First-principles data

Task: estimate the vdW-DF-cx result for SnMgO2 (P4mm).
Answer: V/N 17 Å3/atom

Q: What does MACE-MPA-0+D3(BJ) (machine-learned potential) give for LaYAl₂O₆ (P4/mmm) (+0.75% shear strain between [110] and [001])?
A: The ΔE vs. the undeformed cell is 0.257 meV/atom and the shearing stress is 1.056 GPa.

Task: estimate the MACE-MPA-0 (machine-learned potential) result for PdCuAuSn (Pmm2) (-3.6% biaxial strain in the (100) plane, other dimensions held).
Answer: ΔE vs. the undeformed cell 37.09 meV/atom and mean in-plane normal stress in the tension-positive convention -11.27 GPa

Task: estimate the r²SCAN result for Ba₂ZrTiO₆ (P4/mmm) (+2% uniaxial strain along [001]).
Answer: V/N 14 Å3/atom